DFT results

With RPBE//r2SCAN+rVV10, we obtain for the reaction HCl(g) → Cl(surface) + 1/2 H2(g) on Cl/Al(100) with 3.1 Cl atoms nm⁻² adsorbed on the originally clean surface (1.27 nm² surface cell) (remark: r2SCAN+rVV10 missed its lab check; a rebuilt layer, which a real surface needn't reach) a mean differential reaction energy over the range from zero to this coverage of -1.05 eV. With rev-vdW-DF2//r2SCAN+rVV10, we obtain for the reaction HF(g) → HF(surface, split or whole) on HF/m-HfO<sub>2</sub>(-111) at a coverage of 10.7 HF per nm², starting from the clean surface (1.31 nm² surface cell) (remark: not checked against measurements; a rebuilt layer, which a real surface needn't reach) a mean differential reaction energy over the range from zero to this coverage of -1.33 eV and a ΔE<sub>r</sub> averaged over the coverage interval starting at 6.9 nm⁻² and ending at this coverage of -0.76 eV. Calculations on the reaction HF(g) → HF(surface, split or whole) on Si(100)-p(2×2) + 5.1 HF/nm², adsorbed on the bare buckled-dimer surface (1.18 nm² surface cell) with RPA@PBEsol//r2SCAN+rVV10 (remark: r2SCAN+rVV10 missed its lab check on metals; a rebuilt layer, which a real surface needn't reach) yield a mean differential reaction energy over the range from zero to this coverage of -2.51 eV. Calculations on the reaction 2 N(surface) + 3 H2O(g) → 3 O(surface) + 2 NH3(g) on originally clean (10-10) surface of β-Si<sub>3</sub>N<sub>4</sub> after replacement of 2 N with 3 O per site at a site density of 1.5 nm⁻² (1.32 nm² surface cell) with rev-vdW-DF2//r2SCAN+rVV10 (remark: not checked against measurements; a rebuilt layer, which a real surface needn't reach) yield a mean differential reaction energy over the range from zero to this coverage of -6.96 eV and a ΔE<sub>r</sub> averaged over the coverage interval starting at 0.8 nm⁻² and ending at this coverage of -7.14 eV. With RPBE//r2SCAN+rVV10, we obtain for the reaction O(g) → O(surface) on O/Cu(111) with 27.3 O atoms nm⁻² adsorbed on the originally clean surface (0.66 nm² surface cell) (remark: r2SCAN+rVV10 missed its lab check; a rebuilt layer, which a real surface needn't reach) a mean differential reaction energy over the range from zero to this coverage of -3.77 eV. Calculations on the reaction O(surface) + F2(g) → 2 F(surface) + 1/2 O2(g) on rearranged configuration of F-bearing a-SiO<sub>2</sub> after F-for-O substitution (4.1 O nm⁻², 2 F per O) (1.45 nm² surface cell) with HSE06//r2SCAN+rVV10 (remark: not checked against measurements; a rebuilt layer, which a real surface needn't reach; one patch of a glass that a learned potential made) yield a mean differential reaction energy over the range from zero to this coverage of -4.07 eV. With rev-vdW-DF2//r2SCAN+rVV10, we obtain for the reaction OH(surface) + HF(g) → F(surface) + H2O(g) on hydroxylated bixbyite In<sub>2</sub>O<sub>3</sub>(111) (3.4 bridging OH nm⁻²) after exchange of 0.6 OH nm⁻² for F (1.78 nm² surface cell) (remark: not checked against measurements) a mean differential reaction energy over the range from zero to this coverage of -0.38 eV. Calculations on the reaction O(surface) + 2 HF(g) → 2 F(surface) + H2O(g) on fluorinated ZnO(0001) (wurtzite, starting from 5.6 bridging F/nm², 2.8 O/nm² removed, 2 F added per removed O) (1.08 nm² surface cell) with RPBE//r2SCAN+rVV10 (remark: not checked against measurements; a rebuilt layer, which a real surface needn't reach; the polar slab has an unscreened field) yield a mean differential reaction energy over the range from zero to this coverage of -1.29 eV and a ΔE<sub>r</sub> averaged over the coverage interval starting at 1.9 nm⁻² and ending at this coverage of -1.27 eV.